Computed values

According to r2SCAN ΔSCF on r2SCAN+rVV10 geometries, a surface Hf atom (bonded to 6 O, and to Cl of the adsorbate; 1.8 Å below the adsorbate-free surface's top heavy atom; one of 2 alike) beside intact adsorbed SiMeCl3 on hydroxylated monoclinic HfO2(-111), with 2.3 terminal OH and 2.3 bridging OH per nm² (coverage 0.76 per nm²) (remark: its lab check passed, but had no case like this; at best metastable, as a reacted form is lower; less sure for a transition metal in a compound) has a core-level Hf 4f7/2 binding-energy shift (relative to the substrate's own line) of 0.07 eV, an initial-state part of the Hf 4f7/2 shift (relative to the substrate's own line) of 0.05 eV and a final-state (screening) part of the Hf 4f7/2 shift (relative to the substrate's own line) of 0.02 eV.